Simulation summary

We ran r²SCAN on TiNbSn2Sb2 (P4mm, No. 99) and found that its ρ × λ (worst axis) is 96.7 ×10⁻¹⁶ Ω m².